Calculated properties

DD-RSH-CAM run on zinc-blende Ge0.5Si0.5, Y-for-Si substitution (Y_{Si}) finished: nearest-neighbour Y–Ge distance, charge state +1 = 2.71 angstrom, Y off-site displacement, q = +1 = 1.10 angstrom, nearest-neighbour Y–Ge distance, charge state 0 = 2.71 angstrom, Y off-site displacement, q = 0 = 1.08 angstrom, nearest-neighbour Y–Ge distance, charge state -1 = 2.75 angstrom, Y off-site displacement, q = -1 = 1.10 angstrom
HSE06 run on ordered Ge0.25Si0.75 (P-4m2), Y-for-Si substitution (Y_{Si}), an ordered alloy, on the 2g site with 2 Si + 2 Ge neighbours at a mean 2.38 Å finished: nearest-neighbour Y–Ge distance, charge state +1 = 2.70 angstrom, Y off-site displacement, q = +1 = 0.93 angstrom, nearest-neighbour Y–Si distance, charge state -1 = 2.79 angstrom, Y off-site displacement, q = -1 = 0.95 angstrom